First-principles data

Within r²SCAN+rVV10, the reaction Mo(MeCp)(CO)2(NO) → Mo(MeCp)(CO)(NO)* + CO (Mo(MeCp)(CO)2(NO) = dicarbonyl(methylcyclopentadienyl)(nitrosyl)molybdenum) on beta-Si3N4 (0001) with 6.0 OH and 6.0 NH groups per nm² (in-plane cell area 1.50 nm²) (remark: this method missed its lab check on barriers; a lower path may exist; the slab has a lower form) is found to have an activation barrier relative to the adsorbed state of 1.64 eV and an apparent barrier (transition state vs. separated reactants) of 0.82 eV.